{"formula": "IrSb2", "sg": "P2_1/c, monoclinic", "case": "iridium vacancy (V_{Ir})", "xc": "r2SCAN with HSE06 band edges", "(+1/0) thermodynamic transition level above the valence band edge [eV]": 0.32, "(+1/0) thermodynamic transition level below the conduction band edge [eV]": 0.44, "(0/-1) thermodynamic transition level above the valence band edge [eV]": 0.47, "(0/-1) thermodynamic transition level below the conduction band edge [eV]": 0.29}
{"formula": "Cu2MgO4", "sg": "I4_1/a, tetragonal", "case": "scandium at the magnesium position (Sc_{Mg})", "xc": "r2SCAN with HSE06 band edges", "(+1/0) thermodynamic transition level above the valence band edge [eV]": 2.00, "(+1/0) thermodynamic transition level below the conduction band edge [eV]": 0.12}
{"formula": "Y2ZnS4", "sg": "Pnma, orthorhombic", "case": "fluorine at the sulfur position (F_{S}), 4c lattice site at (0.07, 0.25, 0.74) in reduced coordinates", "xc": "r2SCAN with HSE06 band edges", "(+1/-1) thermodynamic transition level above the valence band edge [eV]": 2.92, "(+1/-1) thermodynamic transition level below the conduction band edge [eV]": 0.46}
{"formula": "Pb2Ti3O8", "sg": "C2/m, monoclinic", "case": "oxygen vacancy (V_{O}), Wyckoff position 8j (0.09, 0.23, 0.89)", "xc": "hybrid DFT (HSE06)", "remark": "further charges may be stable", "(+2/+1) thermodynamic transition level above the valence band edge [eV]": 2.40, "(+2/+1) thermodynamic transition level below the conduction band edge [eV]": 0.41, "(+1/0) thermodynamic transition level above the valence band edge [eV]": 2.71, "(+1/0) thermodynamic transition level below the conduction band edge [eV]": 0.11}
{"formula": "α-BeCl2", "case": "chlorine vacancy (V_{Cl})", "xc": "r2SCAN+rVV10 with HSE06 band edges", "(+1/0) thermodynamic transition level above the valence band edge [eV]": 4.06, "(+1/0) thermodynamic transition level below the conduction band edge [eV]": 3.79, "(0/-1) thermodynamic transition level above the valence band edge [eV]": 5.86, "(0/-1) thermodynamic transition level below the conduction band edge [eV]": 1.99}
{"formula": "ordered Hf0.75Zr0.25O2", "sg": "P1, triclinic", "case": "oxygen vacancy (V_{O}), 1a position with (x, y, z) = (0.34, 0.64, 0.6)", "xc": "DD-RSH-CAM", "(+2/+1) thermodynamic transition level above the valence band edge [eV]": 4.24, "(+2/+1) thermodynamic transition level below the conduction band edge [eV]": 2.54, "(+1/0) thermodynamic transition level above the valence band edge [eV]": 4.77, "(+1/0) thermodynamic transition level below the conduction band edge [eV]": 2.01}
{"formula": "Ca3AlP3", "sg": "Pnma, orthorhombic", "case": "lithium at the calcium position (Li_{Ca}), 4c lattice site at (0.27, 0.25, 0.29) in reduced coordinates", "xc": "DD-RSH-CAM", "remark": "further charges may be stable", "(+1/-1) thermodynamic transition level above the valence band edge [eV]": 0.39, "(+1/-1) thermodynamic transition level below the conduction band edge [eV]": 1.35}
{"formula": "ordered Rb0.5Na0.5ZnP", "sg": "P-3m1, trigonal", "case": "sodium-on-zinc antisite defect (Na_{Zn})", "xc": "r2SCAN with HSE06 band edges", "remark": "further charges may be stable", "(0/-1) thermodynamic transition level above the valence band edge [eV]": 0.68, "(0/-1) thermodynamic transition level below the conduction band edge [eV]": 0.93}
{"formula": "dehydroxylated pyrophyllite (Al2Si4O11)", "sg": "P-1, triclinic", "case": "titanium at the aluminum position (Ti_{Al})", "xc": "hybrid DFT (HSE06)", "(+1/0) thermodynamic transition level above the valence band edge [eV]": 2.87, "(+1/0) thermodynamic transition level below the conduction band edge [eV]": 3.24}
{"formula": "KSc2F7", "sg": "Cmmm", "case": "interstitial H", "xc": "hybrid DFT (HSE06)", "(+1/-1) thermodynamic transition level above the valence band edge [eV]": 6.08, "(+1/-1) thermodynamic transition level below the conduction band edge [eV]": 2.26}
{"formula": "FeSbSe", "sg": "P2_1/c, monoclinic", "case": "nitrogen at the selenium position (N_{Se})", "xc": "r2SCAN with HSE06 band edges", "(+3/+2) thermodynamic transition level above the valence band edge [eV]": 0.28, "(+3/+2) thermodynamic transition level below the conduction band edge [eV]": 0.89}
{"formula": "Mg4ZrN4", "sg": "P-1, triclinic", "case": "magnesium-on-zirconium antisite defect (Mg_{Zr})", "xc": "r2SCAN with HSE06 band edges", "(-1/-2) thermodynamic transition level above the valence band edge [eV]": 1.40, "(-1/-2) thermodynamic transition level below the conduction band edge [eV]": 1.01}
{"formula": "27R-SiC", "case": "nitrogen at the carbon position (N_{C}), 3a position with (x, y, z) = (0, 0, 0.47)", "measured": "SiC (27R, R3m): defect level below the conduction band = 0.03 eV (single crystal, for N, donor, thermal ionization energy at nitrogen concentration about 3e18 cm-3)", "xc": "r2SCAN with HSE06 band edges", "(+1/0) thermodynamic transition level above the valence band edge [eV]": 2.86, "(+1/0) thermodynamic transition level below the conduction band edge [eV]": 0.06}
{"formula": "beta-AgVO3", "sg": "Cm", "case": "O vacancy, site 2a at 0.43 0 0.85", "xc": "hybrid DFT (HSE06)", "(+2/+1) thermodynamic transition level above the valence band edge [eV]": 1.03, "(+2/+1) thermodynamic transition level below the conduction band edge [eV]": 1.82, "(+1/-1) thermodynamic transition level above the valence band edge [eV]": 2.27, "(+1/-1) thermodynamic transition level below the conduction band edge [eV]": 0.58}
{"formula": "In2AlSb3", "sg": "I-4m2, tetragonal", "case": "indium self-interstitial (In_{i})", "xc": "hybrid DFT (HSE06)", "(+1/0) thermodynamic transition level above the valence band edge [eV]": 0.94, "(+1/0) thermodynamic transition level below the conduction band edge [eV]": 0.00}
{"formula": "AlAsO4", "sg": "P3_121, trigonal", "case": "silicon at the arsenic position (Si_{As})", "xc": "r2SCAN with HSE06 band edges", "remark": "further charges may be stable", "(0/-1) thermodynamic transition level above the valence band edge [eV]": 2.84, "(0/-1) thermodynamic transition level below the conduction band edge [eV]": 3.44}